Calculated properties

CSi3 [P2/m]; r²SCAN; mean C–neighbor distance (4 nearest neighbors): 1.911 Å
Si2GeC [Cm]; HSE06; mean C–neighbor distance (4 nearest neighbors): 1.948 Å; mean Ge–neighbor distance (4 nearest neighbors): 2.355 Å